At the r2SCAN meta-GGA level, an O atom (bonded to 2 In, 1 Ga and 1 Zn; 3.16 Å from the defect) at an O vacancy holding two H (charge 0; as two H on metals; the missing O was bonded to 1 Ga and 3 Zn; nearest metals Zn at 1.7 Å, Zn at 1.9 Å, Zn at 2.5 Å, Ga at 3.1 Å and In at 3.4 Å) in InGaZnO₄ in the amorphous state (remark: such values missed their lab check; a learned potential made the glass) shows a NQCC C_Q for ¹⁷O of 2.83 MHz and a quadrupolar asymmetry parameter ηQ of 0.25.